glassy InGaZnO₄, Zn atom (bonded to 5 O; to 6 O without the defect; 2.58 Å from the defect) at an O vacancy (charge 0; the missing O was bonded to 1 In, 1 Ga and 2 Zn; nearest metals Ga at 1.5 Å, Zn at 1.7 Å, In at 2.3 Å, Zn at 2.6 Å and Zn at 3.3 Å); HSE06 on r2SCAN geometries (remark: such values missed their lab check; a learned potential made the glass); ⁶⁷Zn quadrupolar coupling constant C_Q: 23.0 MHz